r2SCAN run on GaSb (F-43m), under a constant hydrostatic pressure of 4 GPa, in tension along [100], other stresses relaxed, stress and strain counted from the hydrostatic state finished: separation of the gallium–antimony neighbours most extended by the load at 0% applied tensile strain = 2.600 angstrom, separation of the gallium–antimony neighbours most extended by the load at 1% applied tensile strain = 2.603 angstrom, separation of the gallium–antimony neighbours most extended by the load at 2.5% applied tensile strain = 2.608 angstrom, separation of the gallium–antimony neighbours most extended by the load at 5% applied tensile strain = 2.617 angstrom, separation of the gallium–antimony neighbours most extended by the load at 7.5% applied tensile strain = 2.629 angstrom, separation of the gallium–antimony neighbours most extended by the load at 10% applied tensile strain = 2.642 angstrom